With r²SCAN, we obtain for SrAg2V4O12 [P4/nbm] a strongest infrared line of 763 cm-1, a strongest infrared line's intensity of 8667 km/mol, a total infrared intensity of 15552 km/mol and a highest polar longitudinal frequency of 965 cm-1. With r²SCAN, we obtain for monoclinic Ca2AlSbO6 [P2_1/c] a strongest infrared line of 373 cm-1, a strongest infrared line's intensity of 753 km/mol, a total infrared intensity of 7913 km/mol and a highest polar longitudinal frequency of 787 cm-1. With r2SCAN+U and HSE06, we obtain for LiCo2P3O10 [P21/m] a strongest infrared line of 913 cm-1, a strongest infrared line's intensity of 1932 km/mol, a total infrared intensity of 11768 km/mol and a highest polar longitudinal frequency of 1267 cm-1. With r²SCAN, we obtain for dissakisite-(La) (CaLaMgAl2Si3O12(OH)) a strongest infrared line of 3302 cm-1, a strongest infrared line's intensity of 1488 km/mol, a total infrared intensity of 17614 km/mol and a highest polar longitudinal frequency of 3318 cm-1. With r2SCAN+rVV10 and r2SCAN, we obtain for tetragonal silver gold aluminum telluride (AgAuAl2Te4) [I-42m] a strongest infrared line of 274 cm-1, a strongest infrared line's intensity of 1220 km/mol, a total infrared intensity of 1721 km/mol and a highest polar longitudinal frequency of 351 cm-1. Calculations on monoclinic gallium aluminum nitride (Ga3AlN4) [Cm] with r²SCAN yield a strongest infrared line of 556 cm-1, a strongest infrared line's intensity of 2185 km/mol, a total infrared intensity of 7485 km/mol and a highest polar longitudinal frequency of 796 cm-1. Calculations on Li4NCl [R-3m] with r²SCAN yield a strongest infrared line of 412 cm-1, a strongest infrared line's intensity of 1093 km/mol, a total infrared intensity of 2670 km/mol and a highest polar longitudinal frequency of 709 cm-1. With r²SCAN, we obtain for cubic zinc iridium sulfide (ZnIr2S4) [Fd-3m] a strongest infrared line of 326 cm-1, a strongest infrared line's intensity of 222 km/mol, a total infrared intensity of 382 km/mol and a highest polar longitudinal frequency of 360 cm-1. Calculations on triclinic MgSe2O7 [P-1] with r²SCAN yield a strongest infrared line of 658 cm-1, a strongest infrared line's intensity of 591 km/mol, a total infrared intensity of 4255 km/mol and a highest polar longitudinal frequency of 1024 cm-1. Calculations on orthorhombic barium silver copper sulfide (BaAgCuS2) [Cmme] with r²SCAN yield a strongest infrared line of 110 cm-1, a strongest infrared line's intensity of 383 km/mol, a total infrared intensity of 1277 km/mol and a highest polar longitudinal frequency of 385 cm-1. With r²SCAN, we obtain for titanite-type CaSi2O5 [C2/c] a strongest infrared line of 856 cm-1, a strongest infrared line's intensity of 1211 km/mol, a total infrared intensity of 6965 km/mol and a highest polar longitudinal frequency of 1053 cm-1. With r2SCAN+U and HSE06, we obtain for CrNbF6 [P-1] a strongest infrared line of 502 cm-1, a strongest infrared line's intensity of 835 km/mol, a total infrared intensity of 2978 km/mol and a highest polar longitudinal frequency of 684 cm-1. With r²SCAN, we obtain for rhombohedral strontium calcium vanadium oxide (SrCa2V2O8) [R-3] a strongest infrared line of 779 cm-1, a strongest infrared line's intensity of 4371 km/mol, a total infrared intensity of 9396 km/mol and a highest polar longitudinal frequency of 975 cm-1. Calculations on trigonal zinc manganese tin fluoride (ZnMnSnF6) [P-31c] with r2SCAN+U and HSE06 yield a strongest infrared line of 310 cm-1, a strongest infrared line's intensity of 833 km/mol, a total infrared intensity of 2960 km/mol and a highest polar longitudinal frequency of 451 cm-1. With r²SCAN, we obtain for monoclinic barium bismuth aluminum oxide (BaBiAlO4) [P2_1/m] a strongest infrared line of 679 cm-1, a strongest infrared line's intensity of 884 km/mol, a total infrared intensity of 4303 km/mol and a highest polar longitudinal frequency of 827 cm-1. With r2SCAN+U and HSE06, we obtain for triclinic CoTi(PO4)2 [P-1] a strongest infrared line of 989 cm-1, a strongest infrared line's intensity of 2376 km/mol, a total infrared intensity of 12308 km/mol and a highest polar longitudinal frequency of 1300 cm-1.